{"formula": "CH2 on fluorinated m-HfO2(-111), surface F density 18.3 × 10¹⁴ cm⁻²", "case": "undissociated, 0.76 molecules/nm²", "xc": "r2SCAN+rVV10", "remark": "the surface is metastable, as it has a lower form; a bond of the surface opens", "shortest bond from adsorbate C to surface Hf [Å]": 2.27, "shortest bond from adsorbate C to surface F [Å]": 1.50, "largest change in C-H bond length on adsorption [Å]": 0.013}